First-principles data

Formula; Space group; Case; Method; Remark; Result; lab value
Hf3Nb5Ru4; I4/mmm; -2% uniaxial deformation along [001]; vdW-DF; -; N(E) within ~0.4 eV of EF 0.846 states/eV per atom; -
Pd2InF8; C2/m; -; LDA; without LO-TO splitting; highest Γ-point phonon frequency 598 cm^-1; -
KAlC2O6; R-3; -; PBEsol; -; static relative permittivity 6.2; -
PtGeSi; P4/nmm; -; r2SCAN; -; "N(E) within ~0.2 eV of EF 0.320 states/eV per atom; direction-averaged Drude plasma frequency 5.787 eV; intraband plasma frequency ωp (E ∥ ab) 5.646 eV; intraband plasma frequency ωp (E ∥ c) 6.061 eV; ⟨ρλ⟩ (orientational average) 13.14 10⁻¹⁶ Ω m²; ρλ figure of merit for basal-plane transport 14.04 10⁻¹⁶ Ω m²"; -
Ba2PbSnSe3S; Pm; +2% uniaxial deformation along [001]; PBEsol; -; "lattice parameter along the a axis 7.568 angstrom; b 4.399 angstrom; c-axis lattice parameter 7.879 angstrom; density 5.852 g/cc; average nearest-neighbour interatomic distance 2.963 angstrom; shortest Se nearest-neighbour distance 2.830 angstrom"; -
ZnAl2SnN4; I-4; -; HSE06; -; calculated Eg 3.03 eV; -
HfPt2Se6; R-3; -; r²SCAN+D3(BJ)-ATM; -; me* 0.74 m_e; -
ReFeB2; Amm2; -; TM; -; heat of formation -0.31 eV per atom; -
PdAl4Si; R-3m; -; r2SCAN; -; N(E) within ~0.2 eV of EF 0.293 states/eV per atom; -
K2OsO2Br2Cl2; Fmmm; -; MACE-MPA-0+D3(BJ) (machine-learned potential); doubtful: the cell and its end members may not have kept one structure; enthalpy of mixing ΔH_mix from the I4/mmm end members K2OsO2Cl4 and K2OsO2Br4 -2.084 meV atom⁻¹; -
Ba2Ga2TaNbO10; P-1; -; r2SCAN; -; heat of formation -2.86 eV per atom; -
HfIrCuIn; F-43m; -; HSE06; -; softest optical mode frequency at q = 0 (negative if unstable) 89.93 cm^-1; -
NbNi4Ga; C2/m; -; HSE06; doubtful: it relaxed to a cell whose proportions differ from the given one's by over 8%; "N(E) within ~0.2 eV of EF 0.451 states/eV per atom; isotropic shear modulus μ (Hill approximation) 49.96 GPa; polycrystalline Young's modulus (Hill) 138.0 GPa; ν_VRH 0.381; longitudinal acoustic velocity (polycrystalline average) 5.366 km/s; S-wave velocity of the polycrystalline material 2.351 km/s"; -
Ga2Al2BAs5; R3m; (10-10)-plane biaxial strain: +1.5%; PBEsol+D3(BJ); doubtful: the gap is so narrow that the bands may be crossed or inverted; calculated Eg 0.12 eV; -
ZnCd2Te3; Cmc21; -; PBEsol; doubtful; static relative permittivity 11.4; -
LiTaF6 (lithium hexafluorotantalate); C2/m; -; r2SCAN; doubtful; hole conductivity effective mass (directional harmonic mean) 3.960 m_e; -
SnPb3Te4; Pm-3m; -; r²SCAN+rVV10; doubtful: it includes the strain energy of another functional's geometry; heat of formation -0.44 eV per atom; -
Sc4Ir2Cu; R-3m; -; r2SCAN; -; heat of formation -0.81 eV per atom; -
corundum vanadium trioxide; R-3c; -3% (10-10) biaxial strain, out-of-plane dimension fixed; r2SCAN; "doubtful; without LO-TO splitting"; highest Γ-point phonon frequency 638 cm^-1; -
Mo3B4; Immm; on the lattice of Ta3B4; r2SCAN; -; N(E) within ~0.2 eV of EF 0.482 states/eV per atom; -
Ge2Pb7C; R3m; -; PBEsol; -; softest optical mode frequency at q = 0 (negative if unstable) 13.03 cm^-1; -
HfAg5; P4/mmm; (001)-plane biaxial strain: +2%; HSE06; -; calculated Eg 0.00 eV; -
Ba2AuAs; R-3m; -; r2SCAN; -; heat of formation -1.11 eV per atom; -
W2B; I4/mcm; +0.75% biaxial strain in the (110) plane; HSE06; -; calculated Eg 0.00 eV; unstrained W2B (I4/mcm): band gap 0 eV (a metal, no gap)